Simulation summary

Ba4FeMo3O16 [P-4], element: O; r2SCAN+U; formation energy of a surface O vacancy 0.55 eV